Computed values

- the Σ43 (556)[1-10] symmetric tilt grain boundary in bcc Mo: r2SCAN (remark: this method missed its lab check) GB energy 2.078 J/m², areal excess volume 0.25 Å
- asymmetric 26.5° grain boundary (7 -12 4)/(-13 -6 2) (Σ19) in fluorite CoSi2: r2SCAN (remark: not checked against measurements) GB energy 1.16 J/m²
- [11-2] symmetric tilt GB Σ21(4-21) of FCC copper: PBEsol (remark: the same calculation in r2SCAN missed its lab check) GB energy 0.911 J/m²
- Σ7 (321)[-111] symmetric tilt grain boundary in bcc V: r2SCAN (remark: this method missed its lab check) GB energy 0.973 J/m², areal excess volume -0.02 Å
- the (10-13)[1-210] symmetric tilt grain boundary in hcp Re: PBEsol (remark: the same calculation in r2SCAN missed its lab check) GB energy 0.597 J/m²
- Σ67 (337) CSL boundary with symmetric tilt about [1-10] in FCC iridium: r2SCAN (remark: this method missed its lab check) GB energy 1.388 J/m², volume expansion per unit grain boundary area 0.25 Å
- Σ11 (332)[1-10] symmetric tilt grain boundary in bcc Ta: r2SCAN (remark: this method missed its lab check) GB energy 1.245 J/m², areal excess volume 0.10 Å
- asymmetric Σ3 (55-1)/(117) tilt boundary about [1-10] in rock-salt-structured HfN: PBEsol (remark: not checked against measurements) GB energy 1.515 J/m²